{"compound": "SiH2I2 adsorbate on the clean (111) surface of copper", "system": "coverage 1.14 per nm², reacted: split into SiH2I (on Cu) and I (on Cu), 1 I-Si bond opened", "method": "r²SCAN+rVV10", "remark": "this method missed its lab check; other products may be lower", "E_ads for reactive adsorption from the gas phase (negative if exothermic) [eV]": -2.68}
{"compound": "XeF2/β-Si3N4(0001) with 6.0 OH and 6.0 NH per nm²", "system": "coverage 0.67 per nm², reacted: split into Xe (unbound), F (on Si) and F (unbound), 2 Xe-F bonds opened", "method": "RPBE-D3//r²SCAN+rVV10", "remark": "not checked against measurements; the surface is metastable, as it has a lower form; other products may be lower", "E_ads for reactive adsorption from the gas phase (negative if exothermic) [eV]": -1.44}
{"compound": "SOCl2 adsorbed on Si(100)-(2×1), with one Cl on each dimer atom", "system": "coverage 0.85 per nm², reacted: split into SCl2 (unbound) and O (on Si), 1 S-O bond opened", "method": "r²SCAN+rVV10", "remark": "not checked against measurements; other products may be lower", "E_ads for reactive adsorption from the gas phase (negative if exothermic) [eV]": -2.55}
{"compound": "HCl adsorbed on hydroxylated MgO(111), with 13.1 bridging OH per nm²", "system": "coverage 1.09 per nm², reacted: split into Cl (unbound) and H (on O), 1 Cl-H bond opened", "method": "rev-vdW-DF2//r²SCAN+rVV10", "remark": "not checked against measurements; other products may be lower", "E_ads for reactive adsorption from the gas phase (negative if exothermic) [eV]": -1.04}
{"compound": "W(CO)6 adsorbate on the clean (110) surface of tantalum", "system": "coverage 0.81 per nm², reacted: split into WC5O5 (on Ta) and CO (on Ta), 1 W-C bond opened", "method": "rev-vdW-DF2", "remark": "the same calculation in r2SCAN+rVV10 missed its lab check; other products may be lower", "E_ads for reactive adsorption from the gas phase (negative if exothermic) [eV]": -8.26}
{"compound": "Ru(acac)3 adsorbed on bare Mo(110)", "system": "coverage 0.65 per nm², reacted: split into RuC10H14O4 (on Mo) and C5H7O2 (on Mo), 2 Ru-O bonds opened", "method": "vdW-DF2", "remark": "the same calculation in r2SCAN+rVV10 missed its lab check; other products may be lower", "E_ads for reactive adsorption from the gas phase (negative if exothermic) [eV]": -4.14}
{"compound": "Sn(NMe2)4 adsorbed on amorphous HfO2 with 6.7 OH per nm²", "system": "coverage 0.84 per nm², reacted: SnC8H25N4 (with H from the surface, on Hf and O)", "method": "r²SCAN+rVV10", "remark": "not checked against measurements; one small patch, and a learned potential made the glass; other products may be lower", "E_ads for reactive adsorption from the gas phase (negative if exothermic) [eV]": -2.62}
{"compound": "GaEt3 adsorbed on hydroxylated rutile SnO2(110), with 4.7 terminal OH and 4.7 bridging OH per nm²", "system": "coverage 0.78 per nm², reacted: split into GaC4H10 (on O) and C2H5 (on O), 1 Ga-C bond opened", "method": "r²SCAN+rVV10", "remark": "not checked against measurements; electrons probably enter the slab's conduction band, so it's sensitive to the cell and method; depends on the slab's thickness; other products may be lower", "E_ads for reactive adsorption from the gas phase (negative if exothermic) [eV]": -1.30}